[DFT-r2SCAN] Pd6AcRbO8 (space group No. 200): DOS at EF with SOC = 0.16 per eV per atom
[DFT-r2SCAN] BiSm2HO (space group No. 119) (remark: 4f levels left out): calculated band gap including spin-orbit coupling = 0.00 eV
[DFT-r2SCAN] Li4SnIrO6 (space group C2): enthalpy of formation = -1.79 eV atom⁻¹
[r2SCAN+rVV10] AuFeSb6 (space group No. 12): nearest-neighbour bond length d(Fe–Sb) = 2.51 Å, nearest-neighbour bond length d(Au–Sb) = 2.71 Å
[r2SCAN+U] LaCrGeO5 (space group Pbam): compression modulus = 181 GPa
[DFT-r2SCAN] AlMgON (space group No. 29): electric field gradient Vzz at Mg = -1.37 ×10²¹ V/m², EFG asymmetry parameter η at the Mg site = 0.52, absolute value of the nuclear quadrupole coupling constant of magnesium = 6.59 MHz, max. NQR freq. (Mg) = 1.88 MHz, electric field gradient Vzz at Al = 2.10 ×10²¹ V/m², EFG asymmetry parameter η at the Al site = 0.14
[DFT-r2SCAN] AlZnHf4 (space group No. 12): Re(ε) at 633 nm = 7.1, ε″(633 nm) = 26
[DFT-r2SCAN] Sn2Ga5 (space group No. 12): calculated band gap including spin-orbit coupling = 0.00 eV
[DFT-r2SCAN] SrAgSn (space group Imm2): free-carrier plasma frequency = 2.79 eV, root-mean-square Fermi velocity = 4.94 ×10⁵ m/s, ρ0λ product = 36.1 ×10⁻¹⁶ Ω m², minimum plasma frequency = 2.44 eV, maximum plasma frequency = 3.26 eV, ρλ along the most favorable axis = 22.3 ×10⁻¹⁶ Ω m²
[DFT-r2SCAN] RhMnCaGe2 (space group No. 119): ρλ along the worst axis = 36.2 ×10⁻¹⁶ Ω m²
[DFT-r2SCAN] Rh5RuY6 (space group No. 65): average Bader volume per Y atom = 14.5 Å^3, average Bader volume per Ru atom = 25.4 Å^3, average Bader volume per Rh atom = 25.2 Å^3
[DFT-r2SCAN] SnLiCsO3 (space group No. 11): energy offset between the first and second valence bands = 0.08 eV
[DFT-r2SCAN] PtBaO3 (space group No. 186): energy offset between the first and second valence bands = 0.00 eV
[DFT-r2SCAN] Ga2RhZr (space group No. 63): compression modulus = 152 GPa
[r2SCAN+rVV10] SnGeOF2 (space group No. 12): compression modulus = 21 GPa
[DFT-r2SCAN] PdY3Si3 (space group No. 12): ρλ along the worst axis = 39.2 ×10⁻¹⁶ Ω m²
[r2SCAN+rVV10] C13H16Br2Zr (space group No. 2): nearest-neighbour bond length d(C–H) = 1.08 Å, shortest C–C distance = 1.37 Å, nearest-neighbour bond length d(Zr–C) = 2.47 Å, nearest-neighbour bond length d(Zr–Br) = 2.61 Å
[DFT-r2SCAN] KNaBe2F6 (space group C2/c): hole effective mass mh* at 12° from [100] = 12 m_0, hole eff. mass (12° from ab-plane normal) = 29 m_0, effective hole mass parallel to b = 35 m_0
[DFT-r2SCAN] AlZnPtPd (space group No. 216): CIELAB lightness L* = 82, colour parameter a* = 4, CIELAB b* = 23, CIELAB chroma C* = 24
[DFT-r2SCAN] Co3MnB4 (space group No. 6): C46 = -4.0 GPa
[DFT-r2SCAN] GaNi6Mg5 (space group No. 71): free-carrier plasma frequency = 5.20 eV, root-mean-square Fermi velocity = 6.42 ×10⁵ m/s, ρ0λ product = 12.9 ×10⁻¹⁶ Ω m², minimum plasma frequency = 4.84 eV, maximum plasma frequency = 5.38 eV, ρλ along the most favorable axis = 12.1 ×10⁻¹⁶ Ω m²
[r2SCAN+rVV10] BaAsSe2F (space group No. 2): effective mass of holes at an angle of 3° to [1−10] = 1.8 m_0, effective mass of holes at an angle of 5° to [110] = 3.7 m_0, hole effective mass perpendicular to the ab plane = 28 m_0
[DFT-r2SCAN] NiY4SeS2 (space group No. 10): wavelength of the reflectance dip = 470 nm, R_min at the reflectivity dip = 28 %
[DFT-r2SCAN] NiPr2BaO5 (space group No. 71): magnetic ordering temperature in the mean-field approximation with 4f moments omitted = 249 K, θCW without 4f moments = -234 K, total magnon bandwidth W_mag = 70 meV, spin-wave velocity along the fastest direction = 41 km s⁻¹
[r2SCAN+U shifted to the HSE06 gap] Co2Sr3O5Cl2 (space group No. 44): refractive index extrapolated to infinite wavelength = 2.11, electronic dielectric constant = 4.45, real refractive index (589 nm) = 2.26, Δn (long-wavelength limit) = 0.193, birefringence value (Δn) at λ = 589 nm = 0.303, Abbe number Vd = 7.0
[r2SCAN+rVV10] CuMoTeO6 (space group P21212): in-plane mh* = 3.7 m_0, density of states effective mass of holes = 3.2 m_0, valence band effective density of states Nv at 300 K = 1.5e+20 cm⁻³, energy separation to the next valence band of the same spin = 0.10 eV, absolute energy difference between the majority- and minority-spin VBMs = 0.48 eV
[r2SCAN+U+rVV10] RhCo2CsCl8 (space group No. 148): Curie point Tc = 2.5 K, mean-field ordering temperature = 3.7 K, Weiss temperature θW = 3.7 K, total magnon bandwidth W_mag = 1.4 meV
[r2SCAN+U] NiV2N2H6O6 (space group No. 62): magnetic moment = 0.12 Bohr magnetons per atom
[DFT-r2SCAN] ZnHf2Ge (space group No. 11): enthalpy of formation = -0.55 eV atom⁻¹
[DFT-r2SCAN] Ir3Ru2La2B4 (space group No. 69): electric field gradient Vzz at La = 21.9 ×10²¹ V/m², EFG asymmetry parameter η at the La site = 0.95, absolute value of the nuclear quadrupole coupling constant of lanthanum = 109 MHz, max. NQR freq. (La) = 21.1 MHz, electric field gradient Vzz at Ru = 7.17 ×10²¹ V/m², EFG asymmetry parameter η at the Ru site = 0.29
[r2SCAN+rVV10] Ag2TlCs2Br7 (space group No. 139): unscreened free-electron (Drude) plasma energy = 2.33 eV, minimum Drude plasma frequency over polarization directions = 0.23 eV, lowest plasmon energy = 1.51 eV, above-plasmon transparency window width = 0.00 eV, solar absorptivity of the opaque material = 70 %, light transmittance τv of a 10 nm layer = 93 %
[r2SCAN+U] LiAc3Fe2O9 (space group P-3m1): average Bader volume per Li atom = 2.7 Å^3, average Bader volume per Fe atom = 6.6 Å^3, average Bader volume per Ac atom = 19.7 Å^3, average Bader volume per O atom = 11.9 Å^3